## theta-Al2O3, Ga–vacancy defect pair (Ga(Al)–V(O)), charge -1, spin 1/2, on the Al site with 4 O at a mean 1.77 Å and the O site with 3 Al at a mean 1.79 Å, about C1 symmetry, nucleus: O with 3 Al at 1.75 to 1.86 Å, 3.37 Å from the atom with the most spin
r2SCAN on HSE06 geometries results
remark: in a test radical the isotropic part was over 25% off the all-electron value
¹⁷O A_iso: -37.3 MHz
axial component of the ¹⁷O hyperfine tensor, (A∥ − A_iso)/2: -2.56 MHz

## monoclinic HfO2 (P21/c), F on O's site next to Ti on Hf's site, charge 0, spin 1/2, on the O site with 3 Hf at a mean 2.08 Å, about C1 symmetry, nucleus: O with 1 Ti at 2.12 Å and 3 Hf at 2.12 to 2.22 Å, 2.12 Å from the atom with the most spin
r2SCAN on HSE06 geometries results
oxygen-17 quadrupole coupling constant (QCC): -1.00 MHz
spin-up minus spin-down electron count in the atom's Voronoi cell: 0.010 electrons

## the aqueous cleavage of the Ge-N bond of GeF3-NHGe(OH)3 (a cluster model of the oxidised surface of a nitride of Ge) by H2O2 (keeping its O-O bond), 3 further explicit waters, etchant at 1 mol/L, associative path
ωB97M-V/SMD//B3LYP-D4 results
remark: this method missed its lab check
relative Gibbs energy of transition state 4 with respect to the separated reactants, Ge-O bond forming and H transfer, at 25 °C: -11.6 kJ mol⁻¹
ΔG(INT4) vs. separated reactants (adduct, 25 °C): -41.0 kJ mol⁻¹
G(fifth intermediate, adduct) − G(separated reactants) at 25 °C: -44.6 kJ mol⁻¹
Gibbs free energy change from the separated reactants to the product complex at 25 °C: -35.9 kJ mol⁻¹

## β-Si3N4(0001) with 6.0 NH2 and 6.0 NH per nm², band of the antisymmetric N-H stretch of NH2 bonded to Si (one mode per cell) at the reacting site before the step N-HfCl3* + N2H4 → N-HfCl2(NHNH2)* + HCl (earlier: HfCl4 binds at N-H and loses Cl as HCl), 1.5 nm² cell
DFT (PBEsol) results
d_avg of the bonds involved in the stretching mode: 1.019 Å

## AlN, layered hexagonal, buckling suppressed by constraint, cation-site dopants Mg (16.7%) and Ti (16.7%), clamped to the wurtzite phase's (0001) plane at +3% biaxial strain, one quasi-random Al32Mg8Ti8N48 cell
r2SCAN+rVV10 results
remark: not checked against measurements
lattice parameter a: 3.281 Å
c lattice parameter: 4.279 Å

## amorphous Si40O70 cell representing SiOₓ at x = 1.75, reaction Si-Si + HBr → Si-Br + H-Si of one molecule with one Si-Si bond, at the bond with the lowest transition state found
PBE0-D3(BJ) on r2SCAN+rVV10 geometries results
remark: barely checked against measurements; the glass is a bond-switching model; probably about 0.2 eV too low, to judge by coupled cluster on molecules
barrier height from the molecule's lowest-energy configuration adjacent to the bond: 1.34 eV

## substitutional Cu on an In site with added H near the amorphous HfO2/amorphous In2O3 interface, 3.2 Å into the amorphous In2O3 from interface 1
r2SCAN meta-GGA results
remark: one site in one model; includes a wider rearrangement of the stack; not checked against measurements
binding energy with respect to atomic H (positive = exothermic binding), q = +4 → +4: 5.41 eV
E_bind of H (isolated-atom reference, positive = stable against loss of the atom), E_F at the amorphous In2O3 VBM: 4.98 eV

## surface reaction SiHCl3* → SiHCl2* + Cl* over MnP-structured RhSi(011), Si-terminated, axes b < a < c, with a preadsorbed F density of 10.1 per nm², 1.58 nm² cell
harmonic transition-state theory on rev-vdW-DF2 results
remark: this method missed its lab check on clean surfaces' barriers; the surface itself rearranges; the layer rearranges into a lower form than its reference; the layer has a lower arrangement that the search missed; counts from the reactant's rearranged layer; the top may be too high, as its layer is in a higher form than the reactant's; may include a further rebuilding of the surface
log10 of the forward rate coefficient in s⁻¹ at 200 °C: -7.9
log10 of the forward rate coefficient in s⁻¹ at 300 °C: -4.4
log10 of the forward rate coefficient in s⁻¹ at 400 °C: -2.0

## tetragonal ordered AlSb0.5As0.5 (P-4m2), Te dopant on an As site, an ordered alloy, in the growth that favours it most, with chemical potentials relative to the elements of -0.88 eV for Te and -1.22 eV for As
r2SCAN+rVV10 with HSE06 band edges results
remark: not checked against measurements
defect formation energy at the valence band maximum (q = +1): -0.76 eV
defect formation energy E^f for a mid-gap Fermi level: -0.09 eV

## reaction Ti(CH3)2(Cp)* → Ti(CH3)(Cp)* + CH3* on Si-terminated TiSi(210) (axes b < c < a)
r2SCAN+rVV10//rev-vdW-DF2 results
remark: the same calculation in rev-vdW-DF2 missed its lab check
reaction barrier measured from the adsorbed reactant: 0.62 eV

## the aqueous reaction HF + Zr(OH)3(OSiF3) → SiF4 + Zr(OH)4, undissociated molecules at 1 mol/L in pure water, no explicit solvent
ωB97M-V/C-PCM//B3LYP-D4 results
remark: checked against only a few measurements
reaction free energy at 25 °C: 12.9 kJ mol⁻¹

## an O vacancy in amorphous In-Ga-Zn oxide (In:Ga:Zn = 5:1:3), 168-atom sample no. 4
HISS + transition-state theory with r2SCAN prefactors results
remark: a learned potential made the glass; not checked against measurements; corrected for the glass's own relaxation
log10 of the diffusion prefactor in cm²/s (charge +2, 100 to 400 °C): -1.5

## amorphous Ga-Zn oxide (Ga:Zn = 1:1), Ga atom (neighbours O at 1.80, 1.87 and 1.94 Å; H at 1.61 Å; nearest metal Ga at 3.19 Å; 1.61 Å from the defect) at an O vacancy holding two H (charge +2; as one H on metal and a hydroxyl; the missing O was bonded to 2 Ga and 1 Zn; nearest metals Ga at 1.8 Å, Zn at 2.2 Å, Ga at 2.9 Å, Zn at 3.1 Å and Ga at 3.2 Å)
HSE06 ΔSCF on r2SCAN geometries results
remark: not checked against measurements; a learned potential made the glass; without the cell's charged background, about 0.2 eV higher per unit of positive charge
Ga 2p core-level binding energy shift relative to the Ga average in the defect-free film: 0.51 eV

## orthorhombic MoN (Pnma), Br bound to the N vacancy
r2SCAN+rVV10 on rescaled r2SCAN geometries results
remark: not checked against measurements; the small cell strains the interstitial, raising its energy
log10 of the vacancy-to-host-atom ratio at which half of the bromine is trapped at 100 °C: -56.5
log10 of the vacancy-to-host-atom ratio at which half of the bromine is trapped at 400 °C: -31.3
log10 of the vacancy-to-host-atom ratio at which half of the bromine is trapped at 800 °C: -19.6

## 4H-SiC, Sc–vacancy defect pair (Sc(Si)–V(C)), 4H polytype, charge -2, spin 1/2, on the hexagonal site of C and the quasi-cubic site of Si, about Cs symmetry, nucleus: Si with 3 C at 1.90 to 1.95 Å, 2.73 Å from the atom with the most spin, mean of 2 alike
DD-PBE0 on HSE06 geometries results
remark: the isotropic part lacks core polarization
A_iso(²⁹Si): -259 MHz
²⁹Si anisotropic hyperfine parameter b (with A∥ = a + 2b): -24.9 MHz

## one additional O atom incorporated in an amorphous Ni60Nb40 matrix, in one cell, at the most stable site, with nearby atoms Ni 2.03, Nb 2.07, Nb 2.14, Nb 2.15, Nb 2.15 Å away, without zero-point energy
r2SCAN meta-GGA results
remark: not checked against measurements; a learned potential made the glass
solution energy per atom at the energetically most favourable site, relative to spin-triplet O2(g): -3.35 eV

## Ti(CH3CH(CH3)O)4 adsorbed on Si-terminated C54-TiSi2(111) precovered with 4.4 I per nm², 1.82 nm² cell
r2SCAN+rVV10//rev-vdW-DF2 results
remark: the same calculation in rev-vdW-DF2 missed its lab check on clean surfaces
chemisorption or physisorption energy (negative if bound): -0.83 eV

## Ni substituting for Sc at the Σ5 (310)[001] symmetric tilt grain boundary in L12 Al3Sc, most stable site, one solute atom per 1.06 nm²
r2SCAN meta-GGA results
solute-to-nearest-Al distance for the Ni solute: 2.30 Å
solute-to-nearest-Sc distance for the Ni solute: 2.63 Å
Ni solute charge from Bader analysis: -4.06 e
site volume of the Ni solute from Voronoi tessellation: 12.2 Å³

## pyrrole adsorbed on Si(111), with one H on each top Si atom, coverage 0.87 per nm², intact
r2SCAN+rVV10 results
E_def(surface): 0.01 eV
adsorbate distortion energy: 0.00 eV
adsorbate-surface interaction energy E_int at the adsorbed geometry: -0.33 eV
nonlocal vdW term of the adsorption energy: -0.21 eV

## a-InGaZnO (In:Ga:Zn = 1:2:1), O atom (bonded to 2 In, 1 Ga and 1 Zn; 2.75 Å from the defect) at an O vacancy holding one H (charge +1; as H on metal; the missing O was bonded to 1 In and 2 Zn; nearest metals Zn at 1.9 Å, In at 1.9 Å, Zn at 1.9 Å, Ga at 3.5 Å and Ga at 3.7 Å)
HSE06 on r2SCAN geometries results
remark: such values missed their lab check; a learned potential made the glass; includes a lasting rearrangement of the glass
¹⁷O QCC (C_Q): -1.76 MHz

## clean, distorted cubic TaN(100) surface, surface Ta atom (bonded to 5 N, and to O of the adsorbate; 0.6 Å below the adsorbate-free surface's top heavy atom; one of 2 alike) beside intact adsorbed EtCOOH, coverage 0.65 per nm²
r2SCAN+rVV10 results
remark: the thin slab distorts; the surface is metastable, as it has a lower form; at best metastable, as a reacted form is lower
Ta-N bond length (min): 2.21 Å
largest bond length d(Ta–N): 2.31 Å
r(Ta_surf–O_ads): 2.25 Å

## F at a subsurface interstitial site of Al-terminated RuAl(100), the most weakly bound atom of an adsorbed layer of 5.6 F atoms/nm² (4 per cell), with the others left on the surface, most stable site 2.15 to 4.3 Å deep
r2SCAN+rVV10 on rescaled rev-vdW-DF2 geometries results
remark: the same calculation in rev-vdW-DF2 missed its lab check on pure metals; reference state: has an imaginary mode, so a lower structure may lie near
relative energy vs. surface F: 5.02 eV

## 2H-AlN, interstitial P atom, charge +5, no free-carrier scattering, 1e20 defects/cm³, averaged over directions
r2SCAN + T-matrix and Boltzmann transport results
remark: this method missed its lab check on dopants that give free carriers; the defect's scattering is probably a little low; its structure depends on the supercell's size
κ_L reduction at 300 K: 62 %
increase in inverse thermal conductivity at 300 K: 4.7 m K/kW

## low-cristobalite SiO2(101) carrying 4.9 single silanol (≡Si–OH) sites per nm², etch step H(g) → H (on the site's own Si), with the surface's Si-C parted (the first reaction of H• near the Si-O back bond of (*CH2)2(*O)SiF; CH2 in place of two of the site's O neighbours), 1.63 nm² cell
r2SCAN+rVV10 results
remark: so low a frequency is only rough
lower limit of the transition-state imaginary vibrational frequency: 182 cm^-1